Computed values

formula, space group, system, functional, E_form [eV]
Cd2Ca3As2Se2, "Pnnm, orthorhombic", "neutral selenium vacancy, Se-rich", r²SCAN, 3.35